Computed values

We ran HSE06 on wurtzite GaN co-doped with Be (12.5% of cation sites) and Si (12.5% of cation sites) (fully relaxed, single Ga36Be6Si6N48 SQS, single domain) (remark: not checked against measurements) and found that its piezoelectric modulus e33 is 0.48 C/m², its piezoelectric modulus e31 is -0.35 C/m², its piezoelectric modulus e15 is -0.23 C/m² and its effective e31 of a clamped film is -0.47 C/m².

When wurtzite AlN with Ca on 16.7% of the cation sites and Hf on 16.7% of the cation sites ((0001) film at -3% biaxial strain, one quasi-random Al32Ca8Hf8N48 cell, single domain) is calculated with PBEsol (remark: not checked against measurements), the piezoelectric modulus e33 is 1.10 C/m², the piezoelectric modulus e31 is -0.85 C/m², the piezoelectric modulus e15 is -0.59 C/m² and the effective e31 of a clamped film is -1.34 C/m².

We ran r²SCAN+rVV10 on wurtzite ZnO co-doped with Li (4.17% of cation sites) and Sc (4.17% of cation sites) (fully relaxed, single Zn44Li2Sc2O48 SQS, single domain) (remark: not checked against measurements) and found that its piezoelectric modulus e33 is 1.41 C/m², its piezoelectric modulus e31 is -0.66 C/m², its piezoelectric modulus e15 is -0.50 C/m² and its effective e31 of a clamped film is -1.46 C/m².

When wurtzite ZnO with Be on 4.17% of the cation sites (stress-free, one quasi-random Zn46Be2O48 cell, single domain) is calculated with PBEsol (remark: not checked against measurements), the piezoelectric modulus e33 is 1.22 C/m², the piezoelectric modulus e31 is -0.64 C/m², the piezoelectric modulus e15 is -0.49 C/m² and the effective e31 of a clamped film is -1.24 C/m².

We ran r²SCAN+rVV10 on wurtzite AlN with 16.7% B on the cation sublattice (film orientation (0001), -3% biaxial strain, single quasi-random Al40B8N48 supercell, mono-domain) (remark: not checked against measurements; linear only in small strains; functionals disagree widely) and found that its piezoelectric modulus e33 is -0.43 C/m².

When wurtzite AlN co-doped with Ca (33.3% of cation sites) and V (16.7% of cation sites) (fully relaxed, single Al24Ca16V8N48 SQS, single domain) is calculated with HSE06 (remark: not checked against measurements), the piezoelectric modulus e33 is 0.91 C/m², the piezoelectric modulus e31 is -0.56 C/m², the piezoelectric modulus e15 is -0.21 C/m² and the effective e31 of a clamped film is -0.93 C/m².

When wurtzite GaN with Mg on 8.33% of the cation sites and Si on 8.33% of the cation sites (stress-free, one quasi-random Ga40Mg4Si4N48 cell, single domain) is calculated with HSE06 (remark: not checked against measurements), the piezoelectric modulus e33 is 0.78 C/m², the piezoelectric modulus e31 is -0.43 C/m², the piezoelectric modulus e15 is -0.30 C/m² and the effective e31 of a clamped film is -0.63 C/m².

We ran r²SCAN+rVV10 on wurtzite GaN co-doped with Sr (12.5% of cation sites) and Ge (12.5% of cation sites) (fully relaxed, single Ga36Sr6Ge6N48 SQS, single domain) (remark: not checked against measurements) and found that its piezoelectric modulus e33 is 0.72 C/m², its piezoelectric modulus e31 is -0.33 C/m², its piezoelectric modulus e15 is -0.33 C/m² and its effective e31 of a clamped film is -0.56 C/m².

When Ga0.75Sc0.25N (wurtzite), O content 6.25% of anion sites, compensating cation vacancies 2.08% of cation sites (fully relaxed, single Ga35Sc12N45O3 SQS, single domain) is calculated with LDA (remark: not checked against measurements), the piezoelectric modulus e33 is 1.60 C/m², the piezoelectric modulus e31 is -0.63 C/m², the piezoelectric modulus e15 is -0.30 C/m² and the effective e31 of a clamped film is -1.40 C/m².

We ran LDA on Pca2₁ ZrO2 ((101) film with ε_xx = ε_yy = -1% in the film plane, monodomain, index 1 for the long axis, index 3 for the polarization direction relative to fluorite) (remark: not checked against measurements) and found that its piezoelectric modulus e33 is -1.95 C/m², its piezoelectric modulus e31 is -1.13 C/m², its piezoelectric modulus e32 is -1.91 C/m², its piezoelectric modulus e15 is -0.18 C/m² and its piezoelectric modulus e24 is 0.75 C/m².

When wurtzite GaN with 16.7% Dy on the cation sublattice (fully relaxed, single Ga40Dy8N48 SQS, single domain) is calculated with r2SCAN (remark: not checked against measurements), the piezoelectric modulus e33 is 1.19 C/m², the piezoelectric modulus e31 is -0.52 C/m², the piezoelectric modulus e15 is -0.31 C/m² and the effective e31 of a clamped film is -0.98 C/m².

When wurtzite GaN with 8.33% B on the cation sublattice (film orientation (0001), +2% biaxial strain, single quasi-random Ga44B4N48 supercell, mono-domain) is calculated with r²SCAN+rVV10 (remark: not checked against measurements), the piezoelectric modulus e33 is 0.93 C/m², the piezoelectric modulus e31 is -0.19 C/m², the piezoelectric modulus e15 is -0.12 C/m² and the effective e31 of a clamped film is -0.42 C/m².

When wurtzite AlN with Zn on 8.33% of the cation sites and Ti on 8.33% of the cation sites ((0001) film at -3% biaxial strain, one quasi-random Al40Zn4Ti4N48 cell, single domain) is calculated with PBEsol (remark: not checked against measurements), the piezoelectric modulus e33 is 1.15 C/m², the piezoelectric modulus e31 is -0.79 C/m², the piezoelectric modulus e15 is -0.50 C/m² and the effective e31 of a clamped film is -1.15 C/m².

We ran LDA on wurtzite AlN co-doped with Ca (4.17% of cation sites) and Si (4.17% of cation sites) (fully relaxed, single Al44Ca2Si2N48 SQS, single domain) (remark: not checked against measurements) and found that its piezoelectric modulus e33 is 1.62 C/m², its piezoelectric modulus e31 is -0.64 C/m², its piezoelectric modulus e15 is -0.39 C/m² and its effective e31 of a clamped film is -1.18 C/m².

We ran LDA on the polar Pca2₁ phase of ZrO2 with 6.25 cat.% Al and compensating vacancies on 1.56% of O sites (stress-free, one Zr30Al2O63 SQS, monodomain, 1 = long axis, 3 = polarization direction with fluorite as the nonpolar reference) (remark: not checked against measurements; functionals disagree widely) and found that its piezoelectric modulus e33 is -2.04 C/m².

When orthorhombic Pca2_1 Hf0.5Zr0.5O2 with Y and Ge on 12.5% and 6.25% of the cation sites and compensating V_O on 3.12% of the O sites (stress-free, one Hf13Zr13Y4Ge2O62 SQS, monodomain, 1 = long axis, 3 = polarization direction with fluorite as the nonpolar reference) is calculated with HSE06 (remark: not checked against measurements; functionals disagree widely), the piezoelectric modulus e33 is -0.94 C/m².

We ran LDA on wurtzite Ga0.75Sc0.25N with Lu on 12.5% of the cation sites (stress-free, one quasi-random Ga30Sc12Lu6N48 cell, single domain) (remark: not checked against measurements) and found that its piezoelectric modulus e33 is 2.37 C/m², its piezoelectric modulus e31 is -0.65 C/m², its piezoelectric modulus e15 is -0.25 C/m² and its effective e31 of a clamped film is -2.25 C/m².

When Hf0.5Zr0.5O2:(Ca,Nb) in the polar Pca2₁ phase, on 6.25% and 12.5% of cation sites respectively (stress-free, one Hf13Zr13Nb4Ca2O64 SQS, monodomain, 1 = long axis, 3 = polarization direction with fluorite as the nonpolar reference) is calculated with PBEsol (remark: not checked against measurements), the piezoelectric modulus e33 is -1.58 C/m², the piezoelectric modulus e31 is -1.85 C/m², the piezoelectric modulus e32 is -1.72 C/m², the piezoelectric modulus e15 is -0.19 C/m² and the piezoelectric modulus e24 is 0.88 C/m².

We ran r²SCAN+rVV10 on the polar Pca2₁ phase of HfO2 with 6.25 cat.% Ca and compensating vacancies on 3.12% of O sites ((001) layer strained biaxially by 0%, random alloy modelled by a single Hf30Ca2O62 SQS, no domain walls, long axis as 1 and polarization direction as 3, fluorite taken as the nonpolar reference) (remark: not checked against measurements) and found that its piezoelectric modulus e33 is -1.18 C/m², its piezoelectric modulus e31 is -1.13 C/m², its piezoelectric modulus e32 is -1.41 C/m², its piezoelectric modulus e15 is -0.18 C/m² and its piezoelectric modulus e24 is 0.52 C/m².

We ran PBEsol on orthorhombic Pca2_1 ZrO2 with Al and Gd on 6.25% and 6.25% of the cation sites and compensating V_O on 3.12% of the O sites (stress-free, one Zr28Al2Gd2O62 SQS, monodomain, 1 = long axis, 3 = polarization direction with fluorite as the nonpolar reference) (remark: not checked against measurements; a more distorted form of the stress-free polar phase is lower) and found that its piezoelectric modulus e33 is -1.96 C/m², its piezoelectric modulus e31 is -1.57 C/m², its piezoelectric modulus e32 is -1.59 C/m², its piezoelectric modulus e15 is -0.20 C/m² and its piezoelectric modulus e24 is 0.83 C/m².

When wurtzite ZnO with 4.17% Cd on the cation sublattice (fully relaxed, single Zn46Cd2O48 SQS, single domain) is calculated with HSE06 (remark: not checked against measurements), the piezoelectric modulus e33 is 1.17 C/m², the piezoelectric modulus e31 is -0.57 C/m², the piezoelectric modulus e15 is -0.44 C/m² and the effective e31 of a clamped film is -1.14 C/m².

When the polar Pca2₁ phase of ZrO2 with 6.25 cat.% Mg and compensating vacancies on 3.12% of O sites ((001) layer strained biaxially by +2%, random alloy modelled by a single Zr30Mg2O62 SQS, no domain walls, long axis as 1 and polarization direction as 3, fluorite taken as the nonpolar reference) is calculated with PBEsol (remark: not checked against measurements), the piezoelectric modulus e33 is -1.63 C/m², the piezoelectric modulus e31 is -2.15 C/m², the piezoelectric modulus e32 is -1.83 C/m², the piezoelectric modulus e15 is -0.28 C/m² and the piezoelectric modulus e24 is 0.67 C/m².

When wurtzite GaN co-doped with Ca (16.7% of cation sites) and Hf (16.7% of cation sites) (film orientation (0001), 0% biaxial strain, single quasi-random Ga32Ca8Hf8N48 supercell, mono-domain) is calculated with r²SCAN+rVV10 (remark: not checked against measurements), the piezoelectric modulus e33 is 1.42 C/m², the piezoelectric modulus e31 is -0.59 C/m², the piezoelectric modulus e15 is -0.30 C/m² and the effective e31 of a clamped film is -1.31 C/m².

When orthorhombic Pca2_1 HfO2 with Y and Sc on 3.12% and 3.12% of the cation sites and compensating V_O on 1.56% of the O sites (stress-free, one Hf30YScO63 SQS, monodomain, 1 = long axis, 3 = polarization direction with fluorite as the nonpolar reference) is calculated with r2SCAN (remark: not checked against measurements), the piezoelectric modulus e33 is -1.15 C/m², the piezoelectric modulus e31 is -1.60 C/m², the piezoelectric modulus e32 is -1.30 C/m², the piezoelectric modulus e15 is -0.25 C/m² and the piezoelectric modulus e24 is 0.61 C/m².